First-principles data

Calculations on orthorhombic NdScO₃(001)/cubic Ge(110), fit 2 with r2SCAN+rVV10 yield a work of separation of 1.47 J/m², a shortest distance across of 1.92 Å and an interface dipole of -1.76 eV.

With r2SCAN+rVV10 with HSE06 band edges, we obtain for tetragonal Ba₂OTe(001) grown on cubic AlP(110) a valence offset (film less substrate) of 0.802 eV and a conduction offset (film less substrate) of 0.953 eV.

Calculations on Fm-3m ZrN(100) on Fd-3m C(100), fit 4 with r2SCAN+rVV10 yield a shortest distance across of 2.09 Å.

Calculations on V in Im-3m with r2SCAN yield a formation energy of 0.00 eV per atom.

With r2SCAN+rVV10 with HSE06 band edges, we obtain for orthorhombic SrGd₂O₄(100) grown on hexagonal Al₅C₃N(0001) (remark: 4f levels left out) a valence offset (film less substrate) of -1.64 eV and a conduction offset (film less substrate) of 1.15 eV.

With r2SCAN+rVV10, we obtain for tetragonal Ti₅Te₄ in I4/m, #87 a bulk modulus of 35 GPa.

Calculations on tetragonal Rb₂HgO₂(101) grown on cubic GaP(100), fit 2 with r2SCAN+rVV10 with HSE06 band edges yield a valence offset (film less substrate) of -1.97 eV and a conduction offset (film less substrate) of -0.792 eV.

With r2SCAN, we obtain for orthorhombic Ti₂GaGe₃ in Amm2, #38 a shear modulus of 86 GPa and a Young's modulus of 209 GPa.

With r2SCAN+rVV10, we obtain for orthorhombic YCuS₂(100)/cubic SrTiO₃(100) a work of separation of 1.12 J/m², a shortest distance across of 2.25 Å and an interface dipole of 1.78 eV.

Calculations on cubic PbTe(111)/cubic Na₂S(111) with r2SCAN+rVV10 yield a work of separation of 0.425 J/m², a shortest distance across of 3.11 Å and an interface dipole of 0.997 eV.

With r2SCAN+rVV10 with HSE06 band edges, we obtain for hexagonal Na₃Sb(101̄1) grown on cubic RbI(100) a valence offset (film less substrate) of 3.29 eV and a conduction offset (film less substrate) of -0.432 eV.

With r2SCAN+rVV10, we obtain for the Tl(0001)/KCl(001) interface a spacing of 3.48 Å.

Calculations on Fm-3m Ag(100) on Immm Rb2PtS2(011) with r2SCAN+rVV10 yield a shortest distance across of 2.80 Å and an interface dipole of 2.34 eV.

Calculations on the Pt(111)/quartz-type GeO₂(0001) interface with r2SCAN+rVV10 with HSE06 band edges yield an electron barrier of 1.22 eV.

With r2SCAN+rVV10 with HSE06 band edges, we obtain for P-3m1 CaCd2As2(10-11) on Pnma SrH2(011), fit 2 a valence offset (film less substrate) of 2.22 eV and a conduction offset (film less substrate) of -1.09 eV.

Calculations on monoclinic Lu₂Si₂O₇(110) grown on monoclinic Sc₂Si₂O₇(110) with r2SCAN+rVV10 with HSE06 band edges yield a valence offset (film less substrate) of 0.0198 eV and a conduction offset (film less substrate) of 0.358 eV.

Calculations on cubic Nb(110)/cubic RuSi(110) with r2SCAN+rVV10 with HSE06 band edges (remark: this method failed a lab check: a barrier's change between two metals on one substrate) yield an electron barrier of 0.416 eV and a hole barrier of 0.280 eV.

With r2SCAN+rVV10, we obtain for hexagonal NbB₂(101̄1)/tetragonal CuAl₂(110) a work of separation of 2.53 J/m², a shortest distance across of 2.17 Å and a contact potential of -0.0774 eV.

Calculations on orthorhombic Sb₂Se₃(101)/hexagonal MnTe(101̄0) with r2SCAN+rVV10 yield a work of separation of 0.176 J/m², a shortest distance across of 3.46 Å and an interface dipole of -0.0593 eV.

With r2SCAN+rVV10 with HSE06 band edges, we obtain for Pn-3m Cu2O(110) on F-43m ZnTe(110) a valence offset (film less substrate) of 0.0200 eV and a conduction offset (film less substrate) of -0.0619 eV.

Calculations on cubic CaTe(100)/cubic CdTe(110) with r2SCAN+rVV10 yield a work of separation of 0.439 J/m², a shortest distance across of 3.00 Å and an interface dipole of -0.839 eV.

With HSE06 + spin-orbit coupling, we obtain for ZnO/Mg₀.₁₂₅Cd₀.₁₂₅Zn₀.₇₅O, strained to In₀.₁₂₅Ga₀.₈₇₅N (101̄0) an electron barrier from the first layer into the second of -0.114 eV, a calculated first layer's gap of 2.45 eV and a calculated second layer's gap of 2.41 eV.

Calculations on Pnma Sb2S3(100) on Cmc21 ZrGeTe4(010) with r2SCAN+rVV10 yield a work of separation of 0.370 J/m², a shortest distance across of 3.51 Å and an interface dipole of 0.189 eV.

Calculations on cubic Pt(111)/monoclinic Sc₂Si₂O₇(110) with r2SCAN+rVV10 (remark: this method failed a lab check: work of separation) yield a work of separation of 0.921 J/m².

With r2SCAN+rVV10 with HSE06 band edges, we obtain for cubic BaO(100) grown on tetragonal TeO₂(100) a valence offset (film less substrate) of 0.877 eV and a conduction offset (film less substrate) of -0.0219 eV.

Calculations on cubic Cu₃Au(100)/orthorhombic Sr₂Si(001), fit 2 with r2SCAN+rVV10 with HSE06 band edges (remark: this method failed a lab check: a barrier's change between two metals on one substrate) yield an electron barrier of 0.243 eV and a hole barrier of 0.549 eV.

Calculations on the 2D heterostructure YOI/In2Se3-oct with HSE06 with r2SCAN's spin-orbit shift yield a calculated lower sheet's gap of 1.50 eV and a calculated upper sheet's gap of 4.44 eV.

In experiments on Ni on ZrO2, the Schottky barrier for electrons is 3.2 eV (ALD film on (100) Si, internal photoemission). In experiments on Ni on ZrO2 (cubic), the Schottky barrier for holes is 3.76 eV (single crystal, (001) face, yttria-stabilised, about 0.5 monolayer Al at interface, XPS). Calculations on cubic Ni(100)/orthorhombic ZrO₂(100) with r2SCAN+rVV10 with HSE06 band edges (remark: this method failed a lab check: a barrier's change between two metals on one substrate) yield an electron barrier of 1.36 eV and a hole barrier of 4.14 eV.

Calculations on the interface between ZrSi₂ and InGaP₂(110) with r2SCAN with HSE06 band edges (remark: this method failed a lab check: a barrier's change between two contacts on one III–V crystal; this method failed a lab check: a barrier's change between two nitrides or other such compounds on Si or Ge) yield an electron barrier of 0.703 eV and a hole barrier of 1.03 eV.

Calculations on orthorhombic La₄O₄Se₃(100)/cubic PtAs₂(100) with r2SCAN+rVV10 yield a work of separation of 0.583 J/m², a shortest distance across of 1.88 Å and an interface dipole of -2.14 eV.

With r2SCAN+rVV10, we obtain for cubic Pt(111)/cubic LuRh₂(111) a work of separation of 5.56 J/m², a shortest distance across of 2.61 Å and a contact potential of 1.88 eV.

Calculations on amorphous Sc0.7Er0.3O1.5 on 4H-SiC with r2SCAN with hybrid band edges (remark: a learned potential made the glass; 4f levels left out) yield a hole barrier of 2.35 eV.